Within HSE06, intrinsic part, bands filled at 300 K, rhombohedral CaIr8La3 [#160] is found to have an intrinsic spin Hall conductivity calculated with HSE06 of -201 ħ/e S/cm and an unconventional spin Hall conductivity (HSE06, spin polarisation along the spin flow) of 136 ħ/e S/cm.

cubic HgY [#221] was studied in HSE06, intrinsic part, bands filled at 300 K, where its intrinsic spin Hall conductivity calculated with HSE06 equals 190 ħ/e S/cm and its unconventional spin Hall conductivity (HSE06, spin polarisation along the spin flow) equals 0 ħ/e S/cm.

Within HSE06, intrinsic part, bands filled at 300 K, cubic Ge6Ru7Sc4 [#229] is found to have an intrinsic spin Hall conductivity calculated with HSE06 of 491 ħ/e S/cm and an unconventional spin Hall conductivity (HSE06, spin polarisation along the spin flow) of 0 ħ/e S/cm.

Within HSE06, intrinsic part, bands filled at 300 K, YTe2 [P4/nmm] is found to have an intrinsic spin Hall conductivity calculated with HSE06 of -26 ħ/e S/cm and an unconventional spin Hall conductivity (HSE06, spin polarisation along the spin flow) of 64 ħ/e S/cm.

Within HSE06, intrinsic part, bands filled at 300 K, ThPd [Pnma] is found to have an intrinsic spin Hall conductivity calculated with HSE06 of 499 ħ/e S/cm and an unconventional spin Hall conductivity (HSE06, spin polarisation along the spin flow) of 413 ħ/e S/cm.

Within HSE06, intrinsic part, bands filled at 300 K, Th3IrTe2 [C2/m] is found to have an intrinsic spin Hall conductivity calculated with HSE06 of -239 ħ/e S/cm and an unconventional spin Hall conductivity (HSE06, spin polarisation along the spin flow) of 276 ħ/e S/cm.

anti-CdI2-type CTa2 was studied in HSE06, intrinsic part, bands filled at 300 K, where its intrinsic spin Hall conductivity calculated with HSE06 equals -1388 ħ/e S/cm and its unconventional spin Hall conductivity (HSE06, spin polarisation along the spin flow) equals 100 ħ/e S/cm.

Ta5Al3B [P63/mcm] was studied in HSE06, intrinsic part, bands filled at 300 K, where its intrinsic spin Hall conductivity calculated with HSE06 equals -1040 ħ/e S/cm and its unconventional spin Hall conductivity (HSE06, spin polarisation along the spin flow) equals 66 ħ/e S/cm.

tetragonal Hf2SbSc [#82] was studied in HSE06, intrinsic part, bands filled at 300 K, where its intrinsic spin Hall conductivity calculated with HSE06 equals -240 ħ/e S/cm and its unconventional spin Hall conductivity (HSE06, spin polarisation along the spin flow) equals 180 ħ/e S/cm.

Within HSE06, intrinsic part, bands filled at 300 K, orthorhombic SeSi2 [#63] is found to have an intrinsic spin Hall conductivity calculated with HSE06 of 0 ħ/e S/cm and an unconventional spin Hall conductivity (HSE06, spin polarisation along the spin flow) of 0 ħ/e S/cm.

Within HSE06, intrinsic part, bands filled at 300 K, monoclinic SbSc3Se2 [#15] is found to have an intrinsic spin Hall conductivity calculated with HSE06 of -52 ħ/e S/cm and an unconventional spin Hall conductivity (HSE06, spin polarisation along the spin flow) of 47 ħ/e S/cm.

trigonal Bi3SSe2 [#164] was studied in HSE06, intrinsic part, bands filled at 300 K, where its intrinsic spin Hall conductivity calculated with HSE06 equals 79 ħ/e S/cm and its unconventional spin Hall conductivity (HSE06, spin polarisation along the spin flow) equals 86 ħ/e S/cm.

D022 Al3Ta [#139] was studied in HSE06, intrinsic part, bands filled at 300 K, where its intrinsic spin Hall conductivity calculated with HSE06 equals 28 ħ/e S/cm and its unconventional spin Hall conductivity (HSE06, spin polarisation along the spin flow) equals 104 ħ/e S/cm.

Within HSE06, intrinsic part, bands filled at 300 K, rhombohedral AsHgSb [#160] is found to have an intrinsic spin Hall conductivity calculated with HSE06 of 49 ħ/e S/cm and an unconventional spin Hall conductivity (HSE06, spin polarisation along the spin flow) of 42 ħ/e S/cm.

HgSb2 [P-3m1] was studied in HSE06, intrinsic part, bands filled at 300 K, where its intrinsic spin Hall conductivity calculated with HSE06 equals 760 ħ/e S/cm and its unconventional spin Hall conductivity (HSE06, spin polarisation along the spin flow) equals 235 ħ/e S/cm.

Within HSE06, intrinsic part, bands filled at 300 K, tetragonal AlBeTa4 [#124] is found to have an intrinsic spin Hall conductivity calculated with HSE06 of -377 ħ/e S/cm and an unconventional spin Hall conductivity (HSE06, spin polarisation along the spin flow) of 165 ħ/e S/cm.